Q: What does rVV10 give for AlBN2 (No. 187) (remark: doubtful)?
A: The c-axis lattice parameter is 7.034 Å.

Task: estimate the r2SCAN result for ordered Ge0.5Si2.5N4 (No. 82) (under biaxial strain of -2% in the (110) plane).
Answer: c-axis lattice parameter 6.403 Å, calculated density 4.043 g/cm^3, mean NN distance 1.727 Å, shortest center-to-vertex distance in the Si coordination polyhedron 1.705 Å, maximum distance from Si to its first-shell neighbors 1.754 Å and out-of-plane strain normal to (110) 1.083 %

Q: What does r2SCAN give for TaVCN (No. 157) (-1.5% uniaxial deformation along [11-20])?
A: The c-axis lattice parameter is 5.520 Å, the calculated density is 10.71 g/cm^3, the mean NN distance is 2.127 Å, the shortest center-to-vertex distance in the V coordination polyhedron is 2.095 Å, the maximum distance from V to its first-shell neighbors is 2.141 Å and the average Poisson strain is 0.332 %.

Task: estimate the PBE+D3(BJ) result for Fe3SeTe2 (No. 99) (+3% uniaxial deformation along [100]).
Answer: c-axis lattice parameter 18.12 Å, calculated density 7.152 g/cm^3, mean NN distance 2.471 Å, shortest center-to-vertex distance in the Te coordination polyhedron 2.552 Å, maximum distance from Te to its first-shell neighbors 2.583 Å and average Poisson strain -1.166 %

Q: What does r2SCAN give for tetragonal barium titanium oxide (No. 99) (under biaxial strain of +0.8% in the (110) plane) (remark: doubtful)?
A: The c-axis lattice parameter is 4.115 Å, the shortest center-to-vertex distance in the O coordination polyhedron is 1.836 Å and the maximum distance from O to its first-shell neighbors is 2.279 Å.
Experiment gives unstrained BaTiO3 (tetragonal perovskite, P4mm) a = 3.99, c = 4.03 Å.

Task: estimate the PBE result for Ca4PBiO (No. 107) (under biaxial strain of +0.5% in the (100) plane).
Answer: c-axis lattice parameter 16.42 Å, calculated density 3.957 g/cm^3, mean NN distance 2.605 Å, shortest center-to-vertex distance in the P coordination polyhedron 2.896 Å, maximum distance from P to its first-shell neighbors 3.713 Å and out-of-plane strain normal to (100) -0.260 %

Q: What does r2SCAN give for TaMoN2 (P63/mmc) (+0.75% biaxial strain in the (10-10) plane)?
A: The c-axis lattice parameter is 11.57 Å, the calculated density is 11.99 g/cm^3, the mean NN distance is 2.200 Å, the shortest center-to-vertex distance in the Mo coordination polyhedron is 2.228 Å, the maximum distance from Mo to its first-shell neighbors is 2.233 Å and the out-of-plane strain normal to (10-10) is -0.425 %.

Task: estimate the PBEsol result for MnNiP (No. 189) (under biaxial strain of +2.4% in the (10-10) plane).
Answer: c-axis lattice parameter 3.482 Å, calculated density 7.118 g/cm^3, mean NN distance 2.231 Å, shortest center-to-vertex distance in the Ni coordination polyhedron 2.169 Å, maximum distance from Ni to its first-shell neighbors 2.317 Å and out-of-plane strain normal to (10-10) -2.011 %

Q: What does r2SCAN give for RbWP2F (No. 123) (remark: doubtful)?
A: The c-axis lattice parameter is 4.562 Å.

Q: What does PBE give for ZnMgO2 (P4/nmm) (remark: doubtful)?
A: The c-axis lattice parameter is 13.88 Å.

Q: What does PBE+D3(BJ) give for t-elemental selenium (under biaxial strain of +1.6% in the (10-10) plane)?
A: The c-axis lattice parameter is 5.215 Å, the calculated density is 5.351 g/cm^3, the shortest center-to-vertex distance in the Se coordination polyhedron is 2.447 Å, the maximum distance from Se to its first-shell neighbors is 2.455 Å and the out-of-plane strain normal to (10-10) is -1.900 %.
Measurements on unstrained Se (P3121) find a = 4.36, c = 4.95 Å (298 K, crystalline) and a density of 4.82 g/cm³ (298 K).

Task: estimate the r2SCAN result for AgAu2Sn (No. 25) (+3.6% uniaxial deformation along [010]) (remark: doubtful).
Answer: c-axis lattice parameter 5.227 Å